First-principles data

According to r²SCAN+rVV10, a C atom (in a molecule with no bond to the surface; bonded to 3 H and Si) of intact adsorbed SiHMe(OEt)2 on α-cristobalite SiO2(101) surface with 4.9 single silanol groups per nm² (coverage 0.61 × 10¹⁴ cm⁻²) has a C–H bond length of 1.09 Å, a C–Si bond length of 1.84 Å and a height h above the top non-H atom of the adsorbate-free slab of 1.8 Å.

According to r²SCAN+rVV10, a C atom (bonded to 3 H and C) of intact adsorbed BuPO3H2 on OH-terminated amorphous Al2O3 (7.2 OH nm⁻²) (coverage 0.45 × 10¹⁴ cm⁻²) (remark: one small patch, and a learned potential made the glass; the surface is metastable, as it has a lower form) has a C–H bond length of 1.09 Å, a C-C bond distance of 1.52 Å and a height h above the top non-H atom of the adsorbate-free slab of 0.8 Å.

At the r²SCAN+rVV10 level, a C atom (bonded to 3 H and Si, and to Hf of the surface) of intact adsorbed SiMe3(NHSiMe3) on clean m-HfO2(001) (coverage 0.95 × 10¹⁴ cm⁻²) (remark: the surface is metastable, as it has a lower form; at best metastable, as a reacted form is lower; a bond of the surface opens) shows a C–H bond length of 1.10 Å, a C–Si bond length of 1.93 Å, an adsorbate–substrate bond distance d(C–Hf) of 2.55 Å and a height h above the top non-H atom of the adsorbate-free slab of 1.1 Å.